With PBEsol on HSE06 geometries, we obtain for a substitutional vanadium dopant in diamond-cubic germanium (at the measured lattice, charge -1, spin 1, about Td symmetry, nucleus: Ge with 4 Ge at 2.45 Å, 8.0 Å from the atom with the most spin, mean of 12 alike) (remark: the isotropic part lacks core polarization) an a_iso(⁷³Ge) of 0.46 MHz and an anisotropic ⁷³Ge hyperfine coupling constant b (A∥ = a + 2b) of 0.06 MHz.
Calculations on a Cu-for-Ge substitution in rutile germania (charge +1, spin 2, about C2v symmetry, nucleus: Ge with 6 O at 1.82 to 1.98 Å, 2.94 Å from the atom with the most spin, mean of 2 alike) with PBEsol on HSE06 geometries (remark: not a gapped ground state in this method; the isotropic part lacks core polarization) yield an a_iso(⁷³Ge) of 3.62 MHz and an anisotropic ⁷³Ge hyperfine coupling constant b (A∥ = a + 2b) of -0.07 MHz.